Calculated properties

Formula	Space group	Theory	Result
Cs2PuO2Br4	C2/m, monoclinic	r2SCAN+rVV10	conduction-band density-of-states effective mass 8.1 mₑ; effective density of states for electrons at T = 300 K 5.8e+20 cm⁻³; energy separation to the next conduction band of the same spin 0.18 eV; energy separation to the opposite-spin conduction band minimum 0.35 eV; effective mass (holes) 1.9 mₑ; hole density-of-states effective mass 1.4 mₑ
Ba3YB9O18	P63/m	r2SCAN	conduction-band density-of-states effective mass 0.57 mₑ; effective density of states for electrons at T = 300 K 1.1e+19 cm⁻³; energy separation to the next conduction band 0.48 eV; effective mass (holes) 6.2 mₑ; hole density-of-states effective mass 11 mₑ; effective DOS N_v (T = 300 K) 8.9e+20 cm⁻³
Fe(H2PO4)3	R-3c, rhombohedral	r2SCAN+U	conduction-band density-of-states effective mass 41 mₑ; effective density of states for electrons at T = 300 K 6.5e+21 cm⁻³; energy separation to the next conduction band of the same spin 0.00 eV; effective mass (holes) 2.7 mₑ; hole density-of-states effective mass 8.1 mₑ; effective DOS N_v (T = 300 K) 5.8e+20 cm⁻³
BaPbMnSe3	Cmcm, orthorhombic	r2SCAN+rVV10	conduction-band density-of-states effective mass 2.2 mₑ; effective density of states for electrons at T = 300 K 8.4e+19 cm⁻³; energy separation to the next conduction band of the same spin 0.01 eV; effective mass (holes) 0.68 mₑ; hole density-of-states effective mass 1.1 mₑ; effective DOS N_v (T = 300 K) 3e+19 cm⁻³